{"compound": "isolated slab with 6 metal-atom layers built from bulk ferroelectric Pca21 ZrO2 in the (010) orientation", "system": "polar axis c, 2×1 cell, bare, doped with 2 Y for Zr and 1 O vacancy per 54 Å² cell, dopants in the outermost cation layer", "method": "LDA on r²SCAN+rVV10 geometries", "remark": "not checked against measurements", "solution energy with chemical potentials set by bixbyite-type Y2O3 and m-ZrO2 [eV per Y]": -0.192, "doping-induced shift of the dopant-side vacuum level relative to the far-side vacuum level [eV]": -1.40}